Simulation summary

Calculations on Ba2TiSnO6 (space group P4/mmm) (+2.4% biaxial strain in the (001) plane, other dimensions held) with PET-MAD-S 1.6 (machine-learned potential) yield an energy difference ΔE with respect to the unstrained lattice of 17.50 meV per atom and a mean in-plane normal stress in the tension-positive convention of 8.168 GPa.
Calculations on 1T-tin diselenide (+1.8% shear strain between [1-100] and [0001]) with r2SCAN+D3(BJ) yield an energy difference ΔE with respect to the unstrained lattice of 0.231 meV per atom and a stress in shear of 0.150 GPa.
Calculations on Re3Mn3In2C2 (space group P4mm) (+1% biaxial strain in the (110) plane, other dimensions held) with PBEsol (remark: not the ground state; doubtful) yield an energy difference ΔE with respect to the unstrained lattice of 2.757 meV per atom.
With PBE, we obtain for a 2D sheet of lead(II) oxide (+1.5% uniaxial strain in its plane, at right angles to a shortest lattice vector) an energy difference ΔE with respect to the unstrained lattice of -0.005 meV per atom and a σ2D (uniaxial, tensile positive) of -0.004 N/m.
Calculations on Pt3Zn3Sn2 (space group Pmm2) (+2% biaxial strain in the (010) plane) with PET-MAD-S 1.6 (machine-learned potential) yield an energy difference ΔE with respect to the unstrained lattice of 5.092 meV per atom and a mean in-plane normal stress in the tension-positive convention of 2.433 GPa.
With PET-OMAD-S (machine-learned potential), we obtain for delafossite CuRhO2 (space group R-3m) (+3.6% biaxial strain in the (0001) plane, other dimensions held) an energy difference ΔE with respect to the unstrained lattice of 27.77 meV per atom and a mean in-plane normal stress in the tension-positive convention of 10.03 GPa.
With MACE-MPA-0 (machine-learned potential), we obtain for NbIrGe (space group Pnma) (-0.75% biaxial strain in the (001) plane) an energy difference ΔE with respect to the unstrained lattice of 1.735 meV per atom and a mean in-plane normal stress in the tension-positive convention of -2.414 GPa.
Calculations on ordered Sc0.75In0.25N (space group P-43m) (-0.5% biaxial strain in the (111) plane) with PET-OMat-S+D3(BJ) (machine-learned potential) yield an energy difference ΔE with respect to the unstrained lattice of 0.537 meV per atom and a mean in-plane normal stress in the tension-positive convention of -1.189 GPa.
Calculations on In4PAsSb2 (space group P3m1) (-1.5% biaxial strain in the (0001) plane) with RPBE yield an energy difference ΔE with respect to the unstrained lattice of 4.188 meV per atom and a mean in-plane normal stress in the tension-positive convention of -1.361 GPa.
With PBEsol, we obtain for Sn2GeSi (space group P-4m2) (-1.5% biaxial strain in the (001) plane) an energy difference ΔE with respect to the unstrained lattice of 3.874 meV per atom and a mean in-plane normal stress in the tension-positive convention of -1.498 GPa.
Calculations on Ta2O5 (space group Pmmn) (+0.75% biaxial strain in the (001) plane) with PET-OMat-S (machine-learned potential) yield an energy difference ΔE with respect to the unstrained lattice of 2.578 meV per atom and a mean in-plane normal stress in the tension-positive convention of 3.921 GPa.
Calculations on ScSnSe2I (space group I-4m2) (+3% uniaxial strain along [001], other dimensions held) with revPBE yield an energy difference ΔE with respect to the unstrained lattice of 5.953 meV per atom and a uniaxial tensile stress (negative in compression) of 1.770 GPa.